## orthorhombic MoFe$_{2}$B (Cmcm, orthorhombic)
a learned potential, quasi-harmonic to first order, on a structure that the potential relaxed and DFT didn't results
axial thermal expansivity (1/c)(dc/dT) at room temperature from an ML potential: 6.3 ppm/°C

## hexagonal NaCa$_{3}$N (P6$_{3}$/mmc, hexagonal)
a learned potential, quasi-harmonic to first order, on a structure that the potential relaxed and DFT didn't results
axial thermal expansivity (1/c)(dc/dT) at room temperature from an ML potential: 16.3 ppm/°C

## tetragonal MgTcSi (P4/nmm, tetragonal)
a learned potential, quasi-harmonic to first order, on a structure that the potential relaxed and DFT didn't results
axial thermal expansivity (1/c)(dc/dT) at room temperature from an ML potential: 13.1 ppm/°C

## cubic La$_{4}$Te$_{3}$ (I$\bar{4}$3d, cubic)
a learned potential, quasi-harmonic to first order, on a structure that the potential relaxed and DFT didn't results
axial thermal expansivity (1/c)(dc/dT) at room temperature from an ML potential: 10.8 ppm/°C

## orthorhombic LiNi$_{2}$MnO$_{4}$ (Cmmm, orthorhombic)
a learned potential, quasi-harmonic to first order, on a structure that the potential relaxed and DFT didn't results
axial thermal expansivity (1/c)(dc/dT) at room temperature from an ML potential: 9.7 ppm/°C

## tetragonal Tm$_{4}$PdCuHg$_{2}$ (P4/mmm, tetragonal)
a learned potential, quasi-harmonic to first order, on a structure that the potential relaxed and DFT didn't results
axial thermal expansivity (1/c)(dc/dT) at room temperature from an ML potential: 14.2 ppm/°C

## cubic La$_{4}$AlSe$_{3}$ (Pm$\bar{3}$m, cubic)
a learned potential, quasi-harmonic to first order, on a structure that the potential relaxed and DFT didn't results
axial thermal expansivity (1/c)(dc/dT) at room temperature from an ML potential: 9.6 ppm/°C

## A15 Zr3Sn (Pm-3n)
a learned potential, quasi-harmonic to first order, on a structure that the potential relaxed and DFT didn't results
axial thermal expansivity (1/c)(dc/dT) at room temperature from an ML potential: 9.9 ppm/°C

## rhombohedral CaTaN$_{2}$ (R$\bar{3}$m, rhombohedral)
a learned potential, quasi-harmonic to first order, on a structure that the potential relaxed and DFT didn't results
axial thermal expansivity (1/c)(dc/dT) at room temperature from an ML potential: 9.0 ppm/°C

## Mo2CoGa2B2 (Cmmm)
a learned potential, quasi-harmonic to first order, on a structure that the potential relaxed and DFT didn't results
axial thermal expansivity (1/c)(dc/dT) at room temperature from an ML potential: 10.6 ppm/°C

## cubic Lu$_{3}$MnPd$_{8}$Sn$_{4}$ (Pm$\bar{3}$m, cubic)
a learned potential, quasi-harmonic to first order, on a structure that the potential relaxed and DFT didn't results
axial thermal expansivity (1/c)(dc/dT) at room temperature from an ML potential: 16.2 ppm/°C

## orthorhombic K$_{3}$YB$_{2}$O$_{6}$ (Pbcn, orthorhombic)
a learned potential, quasi-harmonic to first order, on a structure that the potential relaxed and DFT didn't results
axial thermal expansivity (1/c)(dc/dT) at room temperature from an ML potential: -2.1 ppm/°C

## orthorhombic Cr$_{8}$Al$_{3}$B$_{6}$ (Cmmm, orthorhombic)
a learned potential, quasi-harmonic to first order, on a structure that the potential relaxed and DFT didn't results
axial thermal expansivity (1/c)(dc/dT) at room temperature from an ML potential: 7.9 ppm/°C

## hexagonal Zr$_{5}$BP$_{3}$ (P6$_{3}$/mcm, hexagonal)
a learned potential, quasi-harmonic to first order, on a structure that the potential relaxed and DFT didn't results
axial thermal expansivity (1/c)(dc/dT) at room temperature from an ML potential: 11.4 ppm/°C

## orthorhombic YNiSi (Pnma, orthorhombic)
a learned potential, quasi-harmonic to first order, on a structure that the potential relaxed and DFT didn't results
axial thermal expansivity (1/c)(dc/dT) at room temperature from an ML potential: 10.3 ppm/°C

## cubic RhAs$_{3}$ (Im$\bar{3}$, cubic)
a learned potential, quasi-harmonic to first order, on a structure that the potential relaxed and DFT didn't results
axial thermal expansivity (1/c)(dc/dT) at room temperature from an ML potential: 5.9 ppm/°C

## cubic Ca$_{3}$Mg$_{4}$Ir$_{3}$ (Im$\bar{3}$m, cubic)
a learned potential, quasi-harmonic to first order, on a structure that the potential relaxed and DFT didn't results
axial thermal expansivity (1/c)(dc/dT) at room temperature from an ML potential: 11.4 ppm/°C

## cubic ErGa$_{3}$ (Pm$\bar{3}$m, cubic)
a learned potential, quasi-harmonic to first order, on a structure that the potential relaxed and DFT didn't results
axial thermal expansivity (1/c)(dc/dT) at room temperature from an ML potential: 16.3 ppm/°C

## trigonal YBe$_{4}$Al$_{4}$P$_{8}$ (P$\bar{3}$m1, trigonal)
a learned potential, quasi-harmonic to first order, on a structure that the potential relaxed and DFT didn't results
axial thermal expansivity (1/c)(dc/dT) at room temperature from an ML potential: 6.0 ppm/°C

## VNiP (Pnma)
a learned potential, quasi-harmonic to first order, on a structure that the potential relaxed and DFT didn't results
axial thermal expansivity (1/c)(dc/dT) at room temperature from an ML potential: 9.6 ppm/°C

## cubic La$_{7}$Lu (Fm$\bar{3}$m, cubic)
a learned potential, quasi-harmonic to first order, on a structure that the potential relaxed and DFT didn't results
axial thermal expansivity (1/c)(dc/dT) at room temperature from an ML potential: 6.6 ppm/°C

## orthorhombic Lu$_{2}$Ni$_{3}$B$_{6}$ (Cmmm, orthorhombic)
PET-OMat, quasi-harmonic to first order, on a structure that the potential relaxed and DFT didn't results
axial thermal expansivity (1/c)(dc/dT) at room temperature from an ML potential: 14.0 ppm/°C

## tetragonal YGeB (I4$_{1}$md, tetragonal)
a learned potential, quasi-harmonic to first order, on a structure that the potential relaxed and DFT didn't results
axial thermal expansivity (1/c)(dc/dT) at room temperature from an ML potential: 5.8 ppm/°C

## orthorhombic VO (Pmmn, orthorhombic)
a learned potential, quasi-harmonic to first order, on a structure that the potential relaxed and DFT didn't results
axial thermal expansivity (1/c)(dc/dT) at room temperature from an ML potential: 3.4 ppm/°C

## hexagonal Ti$_{3}$Nb$_{2}$BP$_{3}$ (P6$_{3}$/mcm, hexagonal)
a learned potential, quasi-harmonic to first order, on a structure that the potential relaxed and DFT didn't results
axial thermal expansivity (1/c)(dc/dT) at room temperature from an ML potential: 16.1 ppm/°C

## tetragonal BaRh$_{2}$Si$_{2}$ (I4/mmm, tetragonal)
PET-OMAD, quasi-harmonic to first order, on a structure that the potential relaxed and DFT didn't results
axial thermal expansivity (1/c)(dc/dT) at room temperature from an ML potential: 16.9 ppm/°C

## KCuIn2S4 (I-4m2)
PET-MAD, quasi-harmonic to first order, on a structure that the potential relaxed and DFT didn't results
axial thermal expansivity (1/c)(dc/dT) at room temperature from an ML potential: 12.6 ppm/°C

## orthorhombic Ni$_{3}$Si$_{7}$P$_{10}$ (Pmm2, orthorhombic)
a learned potential, quasi-harmonic to first order, on a structure that the potential relaxed and DFT didn't results
axial thermal expansivity (1/c)(dc/dT) at room temperature from an ML potential: 4.8 ppm/°C

## tetragonal Zr$_{5}$Hg$_{3}$Cd (I4mm, tetragonal)
a learned potential, quasi-harmonic to first order, on a structure that the potential relaxed and DFT didn't results
axial thermal expansivity (1/c)(dc/dT) at room temperature from an ML potential: 2.6 ppm/°C

## trigonal Li$_{2}$Mg$_{4}$Hf$_{9}$N$_{14}$ (P$\bar{3}$m1, trigonal)
a learned potential, quasi-harmonic to first order, on a structure that the potential relaxed and DFT didn't results
axial thermal expansivity (1/c)(dc/dT) at room temperature from an ML potential: 9.6 ppm/°C

## cubic MgPd$_{3}$H (Pm$\bar{3}$m, cubic)
PET-OMAD, quasi-harmonic to first order, on a structure that the potential relaxed and DFT didn't results
axial thermal expansivity (1/c)(dc/dT) at room temperature from an ML potential: 15.7 ppm/°C

## cubic LuRu$_{2}$Sb (Fm$\bar{3}$m, cubic)
a learned potential, quasi-harmonic to first order, on a structure that the potential relaxed and DFT didn't results
axial thermal expansivity (1/c)(dc/dT) at room temperature from an ML potential: 8.1 ppm/°C